Computed values

Within r²SCAN+SOC, the (100) surface of Nb2WSi2 (space group P4/mbm) (9.8 Å film) is found to have a surface energy of 2.52 J/m2. monoclinic Ba2SrAl2As4(010) (space group C2/m) (slab thickness = 4.2 Å) was studied in HSE06, where its surface energy equals 0.49 J/m2. hexagonal Ca3ZnAl3Sn2(10-10) (space group P-62m) (slab thickness = 12.6 Å) was studied in GGA-PBEsol, where its surface energy equals 0.85 J/m2. Within PET-OMat-S (machine-learned potential), rutile IrO2(100) (slab thickness = 4.5 Å) is found to have a surface energy of 1.81 J/m2.